Calculated properties

- Ti3AlC2/AlN(0001) contact: r2SCAN meta-GGA interface energy 0.02 J/m²